r²SCAN gives LiO2 in Cccm a density ρ of 1.86 g/cm³, a formation energy with respect to competing phases of 89 meV/atom and a cohesive energy of the solid of 3.34 eV/atom.